Computed values

PBEsol on HSE06 geometries gives the mean line of the regular C atoms inside the 4H-SiC in a stack of SiO2 on the polar faces of 4H-SiC (remark: one small model of the interface) a site-to-site standard deviation of the initial-state C 1s binding energy shift of 0.10 eV.
PBEsol on r2SCAN geometries predicts that the mean line of the regular C atoms inside the electrode in a stack of TaC–monoclinic HfO2–TaC junction with all three layers (001)-oriented (remark: one small model of the interface) has a site-to-site standard deviation of the initial-state C 1s binding energy shift of 0.05 eV.
PBEsol on r2SCAN geometries predicts that the mean line of the regular C atoms inside the electrode in a stack of Ti3AlC–monoclinic HfO2–Ti3AlC junction with all three layers (001)-oriented (remark: one small model of the interface) has a site-to-site standard deviation of the initial-state C 1s binding energy shift of 0.04 eV.